Computed values

HSE12 predicts that Al3Pt2 in P-3m1 has an electronic DOS in a window of about ±0.4 eV centered on the Fermi energy of 0.152 states/eV per atom. PBEsol gives a neutral vacancy on the S sublattice (site 1 of 4) in kingstonite (Rh3S4) in C2/m (42-atom supercell, S-rich conditions) a ΔEf of 2.6 eV. PBEsol predicts that the (110) surface of Zr3Co2Cu in P4/mmm (4.5 Å film) has a surface energy σ of 1.6 J/m². HSE06 gives Ba2CuZn3Sn4 in C222 an electronic DOS in a window of about ±0.4 eV centered on the Fermi energy of 0.273 states/eV per atom.